First-principles data

## WSi2 in I4/mmm, bound B–vacancy pair, with the vacancy on the W site,, B coordination: 4 Si + 3 W
RPBE on rescaled r2SCAN geometries results
remark: not checked against measurements
binding energy of interstitial boron to the vacancy excluding ZPE (positive for attraction): 0.81 eV
B–vacancy binding energy (relative to interstitial B, positive for attraction, with r2SCAN ZPE correction): 0.81 eV

## alpha-Al2O3 in R-3c, N on O's site next to a vacancy of O, charge +2, spin 1/2, about C1 symmetry
HSE06 hybrid DFT results
combined contribution of all aluminum atoms to the net spin magnetisation: 0.02 electrons
combined contribution of all nitrogen atoms to the net spin magnetisation: 0.82 electrons
combined contribution of all oxygen atoms to the net spin magnetisation: 0.16 electrons

## Ru, defect pair of a substitutional Ag atom and a Ru vacancy, in the energetically most favorable arrangement on its migration route
RPBE results
remark: a rival form or path lies close; the same calculation in PBEsol missed its lab check
lowest eigenvalue of the elastic dipole tensor (positive for lattice expansion): -2.1 eV
middle principal value of the elastic dipole tensor Pij (positive = expands the crystal): -1.5 eV
elastic dipole tensor, max. principal value (> 0 for expansion): 1.8 eV

## monoclinic ZrO2 in P2_1/c, defect pair of Al incorporated on the Zr sublattice and a vacant O site, charge -1, on the O site with 4 Zr at 2.15 to 2.27 Å, atom: Zr with 6 O at 2.07 to 2.30 Å, 2.1 Å from the defect
HSE06 ΔSCF on r2SCAN geometries results
remark: such values missed their lab check, which had only other elements
EB(Zr 3d) − EB(Zr 3d, perfect crystal): -1.41 eV

## Ba⁺ production in the gas phase through e⁻ + BaF → Ba⁺ + F + 2e⁻
B2GP-PLYP-D3(BJ)//ωB97X-D3(BJ) results
remark: not checked against measurements
minimum energy thermochemically required for the reaction at 0 K: 11.03 eV

## the gas-phase dissociative ionization e⁻ + GeF2Br2 → GeFBr2 + F⁺ + 2 e⁻
ωB97M-V//ωB97X-D3(BJ) results
remark: not checked against measurements
minimum energy thermochemically required for the reaction at 0 K: 22.46 eV

## GaAs in F-43m, slip by 1/2[1-10] on (111), in the shuffle set, with 10×10²⁰ free electrons per cm³
PBEsol on r2SCAN geometries results
remark: not checked against measurements
γus (normal relaxation only): 868 mJ/m²

## oxygen vacancy (V_O) close to the interface between amorphous HfO2 and amorphous Al2O3, 1.9 Å into the amorphous Al2O3 from interface 1, total charge +1, reaction: H in the O vacancy → the vacancy + H on a nearby anion
HSE06 + transition-state theory with a kT/h prefactor results
remark: one path at one site in one model; not checked against measurements
log₁₀ of the forward reaction rate (s⁻¹) including zero-point energy at 125 °C: -28.3
log₁₀ of the forward reaction rate (s⁻¹) including zero-point energy at 400 °C: -11.2
log10 of the backward rate constant in s⁻¹, including ZPE correction, at 125 °C: 0.9
log10 of the backward rate constant in s⁻¹, including ZPE correction, at 400 °C: 6.0

## amorphous Ga2O3, O atom (neighbours Ga at 1.86 Å (which has 4 O), Ga at 1.91 Å (4 O), Ga at 2.03 Å (5 O); 3.89 Å from the defect) at interstitial H (charge -1; as H on metal; nearest metals Ga at 1.6 Å, Ga at 1.9 Å, Ga at 2.8 Å, Ga at 2.9 Å and Ga at 2.9 Å)
HSE06 ΔSCF on r2SCAN geometries results
remark: not checked against measurements; a learned potential made the glass; usually not the lowest form at this charge; without the cell's charged background, about 0.2 eV higher per unit of positive charge
O 1s BE shift vs. mean O BE of the defect-free film: -0.26 eV

## wet-chemical scission of the organosilicate low-k model compound SiF3–CH3 at its Si–C bond by two molecules of HF in aqueous medium, explicit solvation by 3 extra waters, 1 molar etchant in preassociated form, associative channel
DLPNO-CCSD(T)/CBS//B3LYP-D4 plus ωB97M-V/SMD solvation results
remark: this method missed its lab check
Gibbs energy of activation at 25 °C taken as the largest increase from the reactants or any preceding minimum: 151.9 kJ mol⁻¹
lg(k/s⁻¹) per bond from Eyring theory at 25 °C and c(preassociated etchant) = 1 mol/L: -13.8

## AlNi in Pm-3m, stretched along [111] with all other stress components relaxed to a constant 8 GPa hydrostatic pressure, stress and strain in excess of their hydrostatic values
r2SCAN meta-GGA results
remark: past the first instability in r2SCAN
true stress at 30% elongation: 30.6 GPa
true stress at 32.5% elongation: 30.0 GPa

## wet chemical oxidation of the Si-Si bond of SiF3-Si(SiH3)3 (Si cluster model) with aqueous H2O2, 3 additional explicit water molecules, 1 M etchant, stepwise oxidation
LC-ωPBE-D3(BJ)/SMD//B3LYP-D4 results
remark: this method missed its lab check; the change with temperature is unreliable
log10(k_Eyring/s⁻¹) per bond at 80 °C with 1 mol/L etchant: 0.2

## AlHCl* → AlH* + Cl* on the Al-terminated θ-CuAl2(001) surface
rev-vdW-DF2 results
remark: this method puts whole depositions too far uphill
ΔE_rxn (species adsorbed separately): 0.02 eV

## a parallel bilayer of H-MoTe2 midway between AbA BcB and AbA CaC stacking, sites lettered from the bottom, anions in capitals, in an applied vertical field D/ε0, positive upward, atoms held fixed
rev-vdW-DF2 results
remark: not checked against measurements
total energy referenced to the AbA BcB-stacked structure (both at -2 V/nm): 23.12 meV per unit cell
total energy referenced to the AbA BcB-stacked structure (both at -1 V/nm): 22.81 meV per unit cell
total energy referenced to the AbA BcB-stacked structure (both at -0.4 V/nm): 22.62 meV per unit cell
total energy referenced to the AbA BcB-stacked structure (both at 0 V/nm): 22.48 meV per unit cell
total energy referenced to the AbA BcB-stacked structure (both at 0.4 V/nm): 22.34 meV per unit cell
total energy referenced to the AbA BcB-stacked structure (both at 1 V/nm): 22.12 meV per unit cell

## Sb substituting for Si at the Σ9 (221)[1-10] symmetric tilt grain boundary in fluorite CoSi2, substituting for Si 2.8 Å from the boundary plane, one solute atom per 1.27 nm²
r2SCAN meta-GGA results
remark: not checked against measurements
energy of the segregated solute minus that of the solute on a substitutional site in bulk CoSi2: 0.05 eV

## clean TiN(100) surface, bis(tert-butylimido)bis(dimethylamido)molybdenum adsorbed on a full inhibitor layer of butanethiol (bound by BuSH → C4H9S* + ½ H2; 5.6 per nm²), less one molecule per cell,, 1.78 nm² supercell, gas pressure 10 Pa
transition-state theory on optB88-vdW//r2SCAN+rVV10 results
remark: not checked against measurements; its electronic state is in doubt; the reference layer relaxed to a lower form; with estimated vibrations
log10 of the equilibrium site occupancy (fraction of sites) by the intact molecule at 250 °C, neglecting reactions: -7.2

## clean C54-TiSi2(001) slab, surface Ti atom (bonded to H and 7 Si, and to C of the adsorbate; 0.1 Å below the adsorbate-free surface's top heavy atom) beside reacted Ta(NtBu)(NEt2)3 (split into C12H29N3Ta (on Si and Ti) and C4H10N (on Si and Ti)), θ = 0.64 nm⁻²
r2SCAN on r2SCAN+rVV10 geometries results
remark: the thin slab distorts; the surface is metastable, as it has a lower form; other products may be lower
Ti Bader charge (ground state): 1.18 e
Bader charge of Ti with the core hole (hole charge included): 0.77 e

## TiC in Fm-3m, interstitial B, p(B2H6) = p(H2) = 1 bar, assuming no compound formation
r2SCAN+rVV10 on rescaled r2SCAN geometries results
remark: not checked against measurements
common logarithm of the equilibrium B-to-host atom ratio in solid solution at 100 °C: -19.6
common logarithm of the equilibrium B-to-host atom ratio in solid solution at 400 °C: -8.7
common logarithm of the equilibrium B-to-host atom ratio in solid solution at 800 °C: -3.5

## heterophase boundary joining fcc Rh(111) to C49-structured ZrSi2(001), layers listed bottom to top, 17:4 commensurate supercell, up to 2.2% strain, close-packed directions misaligned by 11° between successive crystals
DFT (PBEsol) results
remark: the same calculation in r2SCAN missed its lab check; an idealized interface
Rh/ZrSi2 work of adhesion, Rh lower and ZrSi2 upper: 4.08 J/m2

## gas-phase ion-pair formation e⁻ + MoOCl(NEt2) → MoO(NEt2)⁺ (rearranged) + Cl⁻ + e⁻
ωB97M-V//ωB97X-D3(BJ) results
remark: not checked against measurements; a ground state's spin is unsure
minimum energy thermochemically required for the reaction at 0 K: 7.54 eV

## (101)-oriented α-cristobalite SiO2 with 4.9 single surface silanol groups per square nanometer, etch step (*O)3Si(OH) + HCOOH(g) → (*O)2Si(OCHO)(OH) + *OH (HCOOH breaking the Si-O back bond), 1.63 nm² surface cell
transition-state theory on RPBE//r2SCAN+rVV10 results
remark: r2SCAN+rVV10 missed its lab check on barriers
log10 of the forward rate per vacant site (s⁻¹) from the gas at a reactant partial pressure of 1 Torr and 250 °C: -14.9
log10 of the forward rate per vacant site (s⁻¹) from the gas at a reactant partial pressure of 1 Torr and 600 °C: -8.7
log₁₀[k(25 °C)/s⁻¹] for reaction from the adsorbed complex: -19.7
log₁₀[k(250 °C)/s⁻¹] for reaction from the adsorbed complex: -6.1
log₁₀[k(600 °C)/s⁻¹] for reaction from the adsorbed complex: 1.1

## free-standing monolayer GaTe
G₀W₀@r2SCAN results
computed energy band gap: 2.87 eV

## N_O in amorphous In-Ga-Zn-O (In:Ga:Zn = 4:1:1), oxygen position formerly bound to four indium atoms at 2.05, 2.18, 2.26 and 2.46 Å, Fermi level at the bottom of the conduction band, relative to half a molecule each of N2 and O2
HISS results
remark: a learned potential made the glass; not checked against measurements, and a related check on crystals missed; a single hole may be bound too weakly; one site in one model
E^f (q = 0): 4.71 eV

## single Sn atom on freestanding 1H-NbS2 monolayer with an S divacancy formed by removing the top and bottom S atoms of one column
r2SCAN+rVV10 on rev-vdW-DF2 geometries results
remark: this method missed its lab check; noisy, as this method makes the sheet falsely magnetic
ETS − E_free atom for penetration through the sheet: -1.82 eV
saddle-point energy for permeation through the sheet, relative to an adatom on the pristine sheet: 2.02 eV